Simulation summary

monoclinic ZrO2, iron diffusing interstitially, q = +3, unpaired electrons: 3 | RPA+ on r2SCAN's orbitals (remark: If the spin changes on the way, to 5 unpaired electrons, the barrier in r2SCAN could be as low as 2.87 eV; If the spin changes on the way, to 5 unpaired electrons, the barrier in HSE06 could be as low as 2.59 eV; this method missed its lab check) | migration barrier (along [1 0 1]) 3.10 eV
monoclinic Ba1 P3 Pt2 [P21/c, #14], selenium dopant on a phosphorus site (Se_P), site 4e at 0.07 0.12 0.57 | r2SCAN with HSE06 band edges | transition level above valence band (+1/0) 0.46 eV | transition level below conduction band (+1/0) 0.01 eV
chalcopyrite BeSiAs2 [I-42d, #122], phosphorus dopant on a silicon site (P_Si) | r2SCAN with HSE06 band edges | zero phonon line (hole capture at charge 0) 1.27 eV | relaxation energy (hole capture at charge 0) 0.15 eV | mean phonon energy (hole capture at charge 0) 36 meV | lower bound on the Huang Rhys factor (hole capture at charge 0) 4.1 | classical barrier to nonradiative capture (hole capture at charge 0) 2.14 eV | emission peak if radiative (hole capture at charge 0) 1.12 eV
zinc-blende SiGe, tin–vacancy defect pair (Sn_Ge–V_Ge), an ordered alloy | DFT-r2SCAN (remark: Sn_Ge–v_Ge(0) can rearrange into a lower defect) | lowest energy found relative to the nearest pair (charge 0, 5.55 Å apart) 0.38 eV
triclinic I4 K2 O20 U3 [P-1, #2], (010) slab, outermost layer O, subsurface O and K | DFT-r2SCAN | outer atoms move out from slab middle (O) 0.02 Å
2H-MoS2, tin dopant on a molybdenum site (Sn_Mo) | DFT-HSE06 | zero phonon line (hole capture at charge -2) 1.01 eV | relaxation energy (hole capture at charge -2) 0.05 eV | emission peak if radiative (hole capture at charge -2) 0.96 eV | emission width at 300 K (hole capture at charge -2) 0.12 eV
Cu2HgGeSeS3 [Cm], interstitial H, in the growth that favours it most | r2SCAN with HSE06 band edges | formation energy with Fermi level at valence band top (charge +1) 0.84 eV | formation energy with Fermi level at valence band top (charge 0) 1.77 eV | formation energy with Fermi level at valence band top (charge -1) 3.24 eV
monoclinic HfO2, sulfur–lithium defect pair (S_O–Li_i) | PBE0 (remark: a level of S_O–Li_i may be missing) | binding energy (positive if they attract) (S_O(+2) + Li_i(+1) → S_O–Li_i(+3)) -0.24 eV | binding energy (positive if they attract) (S_O(0) + Li_i(+1) → S_O–Li_i(+1)) 0.08 eV
CuAu-ordered GaAlN2 [P-4m2, #115], (001) slab, outermost layer a half layer of Ga, subsurface N | DFT-r2SCAN | filled surface states above valence top 0.39 eV | empty surface states below conduction bottom 1.27 eV | tensile surface stress averaged over directions -1.9 N/m
orthorhombic CaZrO3 [Pnma, #62], calcium monovacancy (V_Ca), in the growth that favours it most | r2SCAN with HSE06 band edges (remark: further charges may be stable) | formation energy with Fermi level at valence band top (charge +4) 0.57 eV | formation energy with Fermi level at valence band top (charge +3) 0.58 eV | formation energy with Fermi level at valence band top (charge +2) 1.36 eV | formation energy with Fermi level at valence band top (charge +1) 2.82 eV | formation energy with Fermi level at valence band top (charge 0) 4.01 eV | formation energy with Fermi level at valence band top (charge -2) 6.23 eV
rhombohedral As2 Ru3 Ti2 [R3m, #160], tellurium dopant on an arsenic site (Te_As), site 3a at 0 0 0.74, in the growth that favours it most | r2SCAN with HSE06 band edges (remark: further charges may be stable) | formation energy with Fermi level at valence band top (charge +1) 0.46 eV | formation energy with Fermi level at valence band top (charge 0) 1.34 eV
AlB2-type MnB2, boron diffusion via vacancies, path: the easiest that leads in all three directions | r2SCAN on a learned potential's paths | migration barrier in all three directions 2.71 eV
orthorhombic Cu1 Ni1 S3 Sb1 [P212121, #19], iron dopant on a nickel site (Fe_Ni), in the growth that favours it most | r2SCAN with HSE06 band edges (remark: further charges may be stable) | formation energy with Fermi level in mid gap 0.90 eV
MnP4 [Cc], Si on P's site, site 4a at 0.03 0.42 0.76, in the growth that favours it most | r2SCAN with HSE06 band edges | formation energy with Fermi level in mid gap 0.41 eV
hexagonal O9 Sr4 Ta2 [P63/m, #176], (10-10) slab, outermost layer 2 Sr (out of Sr2Ta2), subsurface 2 O, O, O, 2 Ta (out of Sr2Ta2) and 2 O | DFT-r2SCAN | theoretical gap at face 3.00 eV
tetragonal Cu1 Nb4 Si1 [P4/mcc, #124], (100) slab, outermost layer a half layer of Cu, subsurface Nb | DFT-r2SCAN | surface energy 2.46 J/m²
V3S [P42/nbc], dilute Al solute | DFT-r2SCAN (remark: it replaces S) | heat of solution at saturation 0.77 eV | change of volume 6.3 Å³ per solute atom
tetragonal O4 V1 W1 [I41md, #109], (100) slab, outermost layer O, subsurface VWO2 | r2SCAN+U | tensile surface stress averaged over directions 2.2 N/m
BaZn2Si2O7 [Cmcm], (110) surface, ending in 2 O over Si | DFT-r2SCAN | filled surface states above valence top 0.51 eV | tensile surface stress averaged over directions -0.2 N/m
rhombohedral Li4 Nb3 O12 Ta1 [R3, #146] | DFT-r2SCAN | formation energy -2.83 eV per atom
monoclinic Mn2 Pt1 S6 [C2/m, #12] | DFT-HSE06 | theoretical layer band gap 1.35 eV
Ba2Cu2Cd2S5 [C2/m], Li on Cd's site | r2SCAN with HSE06 band edges (remark: further charges may be stable) | transition level above valence band (0/-1) 0.31 eV | transition level below conduction band (0/-1) 1.89 eV
monoclinic Ac2 Cs2 Se6 Zr1 [C2/m, #12], zirconium on the actinium site (Zr_Ac) | r2SCAN+rVV10 with HSE06 band edges (remark: further charges may be stable) | emission width at 300 K (hole capture at charge 0) 0.31 eV
orthorhombic Al1 Co1 Fe2 [Immm, #71], (011) slab, outermost layer a half layer of Al, subsurface Fe | DFT-r2SCAN | moment within spheres of topmost atoms (Fe) 3.03 μB